## hexagonal In2ZrC (P6_3/mmc)
BEEF-vdW results
density of states within about 0.2 eV of the Fermi level: 0.907 states/eV per atom
shear modulus (Hill average): 33.17 GPa
Young's modulus (Hill average): 88.36 GPa
elastic constant C11: 135.4 GPa
elastic constant C12: 67.65 GPa
elastic constant C13: 54.31 GPa

## monoclinic Cs4HClBr2 (P2/m)
DFT-PBEsol results
remark: doubtful
mean electron effective mass: 0.73 electron masses

## rhombohedral FrCrF6 (R-3m), ferromagnetic (10-11) planes stacked antiferromagnetically
DFT-r2SCAN results
calculated band gap: 0.00 eV

## hexagonal CsBrF2 (P6_3/mmc)
DFT-PBEsol results
volume: 30.7 Å³ per atom

## triclinic C4H4Cl2 (P-1)
PBEsol+D3 results
hole mass (harmonic mean over directions): 3.422 m_e

## Si5C (P2/m), -2.25% biaxial strain in the (001) plane, other dimensions held
DFT-PBEsol results
calculated band gap: 0.00 eV

## tetragonal CoCu5 (P4/mmm)
PBEsol+DMFT results
largest lasting moment of a d shell in the paramagnet: 1.068 μB
largest instantaneous moment of a d shell: 1.624 μB
mass enhancement of the quasiparticles: 2.688

## HgWO4 (I41/a)
DFT-PBEsol results
remark: doubtful: the cell is unstable against strain in DFT
elastic constant C11: 118.3 GPa
elastic constant C12: 89.24 GPa
elastic constant C13: 80.07 GPa
elastic constant C33: 125.0 GPa
elastic constant C44: -3.39 GPa